Within our DFT code (PBEsol), Al2O3: the α-Al2O3(0001) surface with 1 C, 1 F, 1 O and 1 H added, structure 66f97c is found to have an energy referenced to the starting point of -8.60 eV.
Within VASP (PBE+U), cadmium in Al12Ga24N36 is found to have a log10 hole capture coefficient of -7.01 cm³/s, a PL emission energy of 2.84 eV and a radiative electron capture coefficient of 0.416 10⁻¹³ cm³/s.
Within DFT-HSE06, ThPbF8 in I-4 is found to have a theoretical minimum direct band gap of 5.18 eV.
Within DFT-r2SCAN, AlBeScC2 in P21/m is found to have a volume per atom of 10.4 Å³/atom.
Within VASP (PBEsol, Makov-Payne), threefold-coordinated F adjacent to Si in polar HfO2 at Δμ(O) = −3 eV is found to have an E_rel (first electron) of 1.83 eV, a photoionization energy of the first trapped electron of 2.37 eV, a correlation energy U of the defect center of -0.321 eV and an E_binding of 0.195 eV.
Within r2SCAN+U, a neutral O vacancy defect (VO) in MnBi2O6 in P312 (O-rich) is found to have a ΔEf of 1.84 eV.
Within r2SCAN+rVV10, BiAuRa in P-6m2 is found to have a volume per atom of 34.3 Å³/atom.
Within DFT-r2SCAN, 1T-Sc2CCl2 is found to have a formation enthalpy of -1.82 eV/atom.
ScLaSi in P4/nmm was studied in DFT-r2SCAN, where its ρ equals 4.59 g/cm3, its cohesive energy equals 4.91 eV/atom and its Fermi-level density of states equals 0.595 per eV per atom.
Within DFT-HSE06, MoS3 in P21/m is found to have a theoretical minimum direct band gap of 1.22 eV.
Within DFT-r2SCAN, SiAs2O7 in P63/m is found to have a magnetization M of 0.00 μB per atom.
Within r2SCAN+rVV10, the (110) surface of BaCrO4 in I-42m (no spin) is found to have an ionization potential (IP) of 7.19 eV.
The (311) surface of rock-salt LaO in Fm-3m was studied in r2SCAN+rVV10, where its electron work function equals 2.55 eV.
Within DFT-PBEsol, tricalcium tellurate (Ca3TeO6) in P21/c is found to have a volume per atom of 12.9 Å³/atom.
Within HSE (33% exact exchange) defect energies with mass action, CuAlS2–3% CuGaS2 solid solution with 10^19.5 cm⁻³ Be doping, grown at 950 °C (Cu share 1, anion share 1) is found to have a log10 of the compensating charge density in cm⁻³ of 18.45 and a supersaturation Δμ of -0.261 eV.
Within r2SCAN+rVV10, ZrPbSi2O8 in I-4m2 is found to have a formation enthalpy of -2.71 eV/atom.
InSbO4 in I41md was studied in G0W0 from r2SCAN, where its theoretical Eg (G0W0) equals 2.70 eV.
ZnTe–MgTe alloy (3% MgTe) doped with Li to 10^18.3 cm⁻³, grown at 1000 °C, anion share 0.55 and a hydrogen partial pressure of 10^0 bar, with a post-growth anneal at 450 °C was studied in VASP (PBEsol with hybrid band edges), where its supersaturation Δμ equals -0.582 eV.
Within VASP and PySCF (embedded CASSCF), a Rb2KAlF6 host containing Cr³⁺ dopant ions and held at 6 GPa is found to have a ²E level of 2.444 eV, a ⁴T_2 Stokes shift of 0.275 eV and a hν_em of 1.774 eV.
Within our DFT code (r2SCAN), Be-doped (10^16.6 cm⁻³) InAs alloyed with 47% GaAs and grown at 850 °C with an anion share of 1 is found to have a log₁₀ of the hole density in cm⁻³ of 15.52, an acceptor ionization energy EA of 0.0173 eV, a log10 of the solubility limit in cm⁻³ of 19.60 and a supersaturation Δμ of -0.845 eV.
Within DFT-r2SCAN, the (331) surface of TiCoCuSn in F-43m (remark: may be polar) is found to have a γ_surf of 1.67 J/m^2.
AuNa2 in I4/mcm was studied in DFT-r2SCAN, where its ρ equals 5.39 g/cm3, its E_hull (compound itself excluded from the hull) equals -13 meV per atom, its cohesive energy equals 2.14 eV/atom and its Fermi-level density of states equals 0.29 per eV per atom.
ZrTe2Se in P21/m was studied in optB86b-vdW, where its magnetization M equals 0.00 μB per atom.
Within r2SCAN+rVV10, MgCuLiCl4 in Imma is found to have a ρ of 2.92 g/cm3, an E_hull (compound itself excluded from the hull) of 15 meV per atom and a cohesive energy of 3.56 eV/atom.
BePt in P63/mmc was studied in DFT-PBE, where its volume per atom equals 12.1 Å³/atom.
Within DFT-r2SCAN, magnesium pyrovanadate (Mg2V2O7) in C2/m is found to have a ρ of 3.29 g/cm3, an E_hull (compound itself excluded from the hull) of 14 meV per atom and a cohesive energy of 5.74 eV/atom. In the lab, Mg2V2O7 (triclinic, P-1) shows a density of 3.1 g/cm³ (observed density).
Within DFT-r2SCAN, the RhCaSi3 (100) surface in I4mm is found to have an electron work function of 3.97 eV.
a contact with 3 atomic layers of AlP sandwiched between Rh and GaP(110) was studied in our DFT code (r2SCAN), where its n-type SBH equals 1.62 eV.
Within r2SCAN+rVV10, CrZrO5 in P4/n is found to have a ρ of 3.95 g/cm3, an E_hull (compound itself excluded from the hull) of 72 meV per atom and a cohesive energy of 5.97 eV/atom.
ZrPt5P in P4/mmm was studied in DFT-r2SCAN, where its volume per atom equals 15.9 Å³/atom.
Within optB88-vdW, hafnium(IV) telluride (HfTe2) in P63mc is found to have a volume per atom of 31.6 Å³/atom.
Ge, doped with 10^19.88 cm⁻³ Ga, grown at 800 °C was studied in HSE with exchange set by host (25% Si, 33% Ge) (remark: an upper limit), where its log10 of the compensating charge density in cm⁻³ equals 12.